First-principles data

cesium auride oxide (Cs3AuO) (P63/mmc, no. 194), neutral vacant oxygen site, 30-atom simulation cell
functional: DFT (PBEsol)
remark: doubtful
total spin magnetic moment of the cell: 0.243 μB
maximum local spin moment: 0.003 μB

Cd2Hg2SeTe3 (Pm, no. 6), cadmium-site manganese (next to 1 Se and 3 Te), 1 out of 8
functional: DFT (r2SCAN)
remark: doubtful: the moment doesn't fit the electron count, so bands are partly filled on this k-mesh
total spin magnetic moment of the cell: 4.889 μB
maximum local spin moment: 4.423 μB